Simulation summary

Q: What does DFT-r2SCAN give for Ba3SrSb2O9 in P-1?
A: The elastic stiffness constant C$_{44}$ is 19.3 GPa, the elastic stiffness constant C$_{55}$ is 31.3 GPa, the elastic stiffness constant C$_{66}$ is 42.7 GPa, the elastic stiffness constant C$_{14}$ is -6.1 GPa, the elastic stiffness constant C$_{15}$ is 4.2 GPa and the elastic stiffness constant C$_{16}$ is -2.2 GPa.